Simulation summary

| Compound | Symmetry | Functional | Lowest optical phonon at the zone centre (negative if imaginary) [cm⁻¹] |
|---|---|---|---|
| SmPt2Zn2 | P4/mmm | DFT (r2SCAN) | 82.14 |
| Ga6BN2As5 | Cm | PET-OMat-S (machine-learned potential) | 52.13 |